First-principles data

1. amorphous In-Ga-Zn oxide (In:Ga:Zn = 1:3:2), Ga atom (bonded to 4 O; 3.64 Å from the defect) at interstitial H (charge -1; as a hydroxyl; nearest metals Zn at 2.4 Å, In at 2.7 Å, Ga at 2.7 Å, Zn at 2.7 Å and In at 2.8 Å): r²SCAN (remark: not checked against measurements; a learned potential made the glass; metals trap two of the electrons, and in HSE06 such forms are almost never as stable as charge +1; includes a lasting rearrangement of the glass; without the cell's charged background, about 0.2 eV higher per unit of positive charge; with the core hole its sign may differ) Ga 1s BE shift (initial state only) vs. mean Ga BE of the defect-free film -0.30 eV, initial-state ΔBE(Ga 1s) vs. the same atom without the defect -0.21 eV
2. gas-phase dissociative ionization e⁻ + SnMe(vinyl) → Sn(vinyl)⁺ + CH3 + 2 e⁻: r²SCAN-D4//ωB97X-D3(BJ) (remark: not checked against measurements) thermodynamic energy threshold E_thr at 0 K 8.99 eV
3. aluminum (100) surface, bare before adsorption, with 3.1 × 10¹⁴ O atoms/cm² adsorbed, reaction O(g) → O(surface), surface area of 1.27 nm² per cell: rev-vdW-DF2//r²SCAN+rVV10 (remark: r2SCAN+rVV10 missed its lab check; a rebuilt layer, which a real surface needn't reach) mean differential reaction energy over the range from zero to this coverage -7.67 eV
4. InGaZnO4 (P2/m, No. 10), F interstitial defect, Ga and Zn ordered in rows, charge 0, spin 1/2, about Cs symmetry, nucleus: F with 2 Zn at 1.93 Å and 1 Ga at 2.03 Å, part of the defect, 2.31 Å from the atom with the most spin: HSE (remark: in a test radical the isotropic part was over 25% off the all-electron value) smallest-magnitude ¹⁹F HFC tensor principal component 36.3 MHz, ¹⁹F hyperfine A-tensor eigenvalue with the second-largest absolute value 36.4 MHz, principal fluorine-19 hyperfine coupling of greatest magnitude 209 MHz, core contribution to the ¹⁹F Fermi-contact hyperfine coupling -37.7 MHz